Calculated properties

Crystal; Symmetry; Case; Theory; Remark; γ_surf [J m⁻²]
Mg2SnIrSbO8; C2; (100) face; r²SCAN; -; 0.76
Nd14O20Se; P-3; (11-21) face; r2SCAN+U; -; 0.94
ScNiAl2; Cmcm; (010) face, no spin; r²SCAN; -; 1.63
TiSnO3; R3m; (01-11) face; r²SCAN; -; 0.71
InAl4N5; I-4; (312) face; r²SCAN; -; 2.29
Li16Zn8Al16Se39; P1; (010) face; r2SCAN+rVV10; perhaps lowered by a distortion; 0.69
GeMoO4; P21/c; (011) surface; r2SCAN+U; -; 1.02
Cd2Zn4(NH2)3F9; Cmc21; (001) face; r²SCAN; may be polar; 0.54